crystal & space group & case & theory & remark & result \\
\hline
monoclinic Bi₂O₃ & - & bismuth-site tin (Sn_Bi) & r2SCAN, against HSE06's band edges & - & donor ionization energy ΔED from the conduction band edge 1.38 eV; acceptor level above the VBM 1.99 eV; depth of the deepest CTL from the closest band edge 1.38 eV \\
GaOF & Cmmm & ion: Na, by: interstitial, directions: 1 & HSE06 (on a learned potential's structures, which DFT didn't relax again where its forces were small, with any size correction from that potential's own relaxations, and in HSE06's lattice) & - & HSE06-calculated migration energy Em of Na_i along the easiest route 0.338 eV \\
HfCuGe & I4/mmm & - & a learned potential, on slabs that it relaxed and DFT didn't & - & area-weighted surface energy of the Wulff shape (MLIP-relaxed slabs, no DFT relaxation) 1.85 J m⁻²; area fraction of the dominant facet family in the Wulff shape (MLIP-relaxed slabs, no DFT relaxation) 75.9 %; flatness of the Wulff construction from slabs optimized with a machine-learned interatomic potential and not with DFT 1; equilibrium crystal shape (ECS) elongation from MLFF-relaxed slabs without DFT relaxation 1.03; Wulff shape sphericity (MLIP-relaxed slabs, no DFT relaxation) 0.89 \\
Pd₁₃B₂(11̄1) slab & P1̄ & - & r2SCAN meta-GGA & - & surface energy per unit area 1.76 J m⁻² \\
SrHfO3 & Pnma & - & an estimate of Ce³⁺'s light (r2SCAN+U ΔSCF and a learned potential's force constants) & - & estimated Stokes shift of the Ce³⁺ emission 1.06 eV; estimated FWHM of each of the two Ce³⁺ emission bands at room temperature 401 meV \\
Fe₆RhAl & P4/mmm & - & r2SCAN meta-GGA & 43% if the elements aren't told apart & percentage of total facet area from the dominant form in the equilibrium morphology 26 % \\
In4SeS5 & Imma & - & the study of doping limits (r2SCAN, against HSE06's band edges) & - & p-type doping limit above the VBM 0.59 eV; n-type pinning energy below the CBM -0.41 eV; max(n-type doping limit below CBM, p-type doping limit above VBM) 0.59 eV \\
NaDySe₂ & R3̄m & - & r2SCAN+rVV10 & - & heat of formation -2.00 eV/atom \\
Ti₃RhN(001) slab & Cmcm & - & r2SCAN meta-GGA & - & surface energy per unit area 2.30 J m⁻² \\
Sc₅Ge₄ & Pnma & - & r2SCAN, harmonic & - & r2SCAN-calculated lowest optical vibrational frequency at Γ (minus sign for imaginary modes) 35 cm^-1; highest q = 0 phonon frequency from the analytic part of the r2SCAN dynamical matrix 279 cm^-1; DFT (r2SCAN) frequency of the lowest-lying period-doubling lattice mode (imaginary taken as negative) 23 cm^-1; wavenumber of the largest imaginary mode at the r²SCAN level (written as negative, 0 if absent) 0 cm^-1; ω_max (r2SCAN) 279 cm^-1; first moment of the normalized r2SCAN phonon density of states 176 cm^-1 \\
ZnSbO₃ & R3 & - & HSE06 hybrid DFT & - & computed bandgap 2.28 eV \\
Sc₈Te(110) slab & I4/mmm & - & the study of adsorption in BEEF-vdW (on RPBE's structures) & - & BEEF-vdW ensemble spread of the O* binding energy 0.47 eV \\